Calculated properties

The reaction Si-CH3 + NH3 → Si-NH2 + CH4 of one molecule with one Si-CH3 bond in hydrogenated amorphous silicon carbonitride (SiCN:H) with 39% H (modelled as Si36N22C28H54) (at one 1.87 Å bond picked for a low transition state, with the attacked Si bonded to 2 N and 2 C, and the leaving C to 3 H and 1 Si at angles of 109°, 110° and 114° to the bond, with the molecule beside it, before it reacts) was studied in r2SCAN+rVV10 (remark: the glass is a bond-switching model), where its r(Si_attacked–C_leaving) equals 1.87 Å, its Si–N distance (attacked atom to the molecule's N) equals 4.95 Å, its separation between the incoming molecule's N and the transferred H equals 1.02 Å and its internuclear distance r from the migrating H to the leaving-group C equals 3.16 Å.